Calculated properties

When an interstitial F atom in wurtzite gallium nitride (q = 0, S = 1/2, approximate Cs symmetry) is calculated with PBEsol on HSE06 geometries (remark: this charge is never the stable one), the total spin population on the F atoms is 0.09 electrons, the total spin population on the Ga atoms is 0.01 electrons and the total spin population on the N atoms is 0.90 electrons.